Zr3PbN (Cmcm) | r²SCAN | volumetric mass density 8.69 g/cm^3 | E_compound − E_competing phases -12 meV per atom | E_coh per atom 5.95 eV atom⁻¹ | N(EF) 0.44 per eV per atom